DFT results

1. amorphous InGaZnO4 with a surface OH density of 6.9 nm⁻², C atom (bonded to 3 H and C) of intact adsorbed acetic acid, adsorbed at an areal density of 0.86/nm²: PBEsol ΔSCF on r2SCAN+rVV10 geometries (remark: not checked against measurements; one small patch, and a learned potential made the glass; the surface is metastable, as it has a lower form) ΔEB(C 1s) relative to C coordinated by 3 H and one C in AcOH gas -1.16 eV